Computed values

With r2SCAN+rVV10, we obtain for the reaction [O]* + MoO2Cl2 → Cl* + [O]MoO2Cl* at a full inhibitor layer of acetic acid (bound by AcOH → C2H3O* + O* + ½ H2; 3.9 per nm²) on Mo(110) (clean surface) (surface cell area 1.54 nm²) (remark: not checked against measurements) a reaction energy to the adsorbed products, relative to the separated reactants of -1.59 eV and a ΔE_rxn (separated reactants → separated products) of 3.75 eV.
Calculations on the reaction Ru(tmm)(CO)3 → Ru(tmm)(CO)2* + CO* (Ru(tmm)(CO)3 = tricarbonyl(trimethylenemethane)ruthenium) at a full inhibitor layer of iodoethane (bound by EtI → C2H4* + I* + ½ H2; 2.5 per nm²) on Ru(0001) (clean surface) (surface cell area 1.57 nm²) with rev-vdW-DF2//r2SCAN+rVV10 (remark: not checked against measurements; the inhibitors move aside, over an unknown barrier) yield a reaction energy to the adsorbed products, relative to the separated reactants of -0.96 eV.